crystal, system, method, remark, result
C at the asymmetric 61.9° grain boundary (1 -5 5)/(-7 -1 1) (Σ17) in bcc Mo, "putative ground state, 1.41 solutes/nm²", LAK + Landauer transport, the same calculation in r2SCAN missed its lab check on pure metals' clean boundaries, "additional specific resistance due to the solute 0.111 fΩ m²; RA product 1.14 fΩ m²; average electron reflection coefficient, incident from the (1 -5 5) grain 55.7 %; average electron reflection coefficient, incident from the (-7 -1 1) grain 58.2 %; Landauer conductance divided by cross-sectional area 0.5012 ×10¹⁵ S/m²"
"interstitial N atom at the asymmetric Σ75 interface joining (3 -4 0) and (2 -11 10) faces of fcc Cu grains, 52.2° misorientation", "number 12 of 90 candidate sites, most stable first, ranked by a machine-learned force field, solute areal density 1.04 nm⁻²", PBEsol + Landauer transport, the same calculation in r2SCAN missed its lab check on pure metals' clean boundaries, additional specific resistance due to the solute 0.141 fΩ m²; RA product 0.337 fΩ m²; average probability of electron reflection 28.2 %; Landauer conductance divided by cross-sectional area 0.8389 ×10¹⁵ S/m²
hcp Ru (11-21)[1-100] symmetrical tilt grain boundary containing F, "substitutional at Ru site, 4.77 solute atoms/nm²", LAK + Landauer transport, the same calculation in r2SCAN missed its lab check on pure metals' clean boundaries; the solute changed the boundary's structure, additional specific resistance due to the solute 0.396 fΩ m²; RA product 0.794 fΩ m²; average probability of electron reflection 55.5 %; Landauer conductance divided by cross-sectional area 0.6994 ×10¹⁵ S/m²